1. tetragonal BaCu2SiS4 in I-42m, #121: DFT-LDA bulk modulus B 74 GPa
2. orthorhombic Ba5SrZrO8 in Immm, #71: DFT (PBEsol) bulk modulus B 83 GPa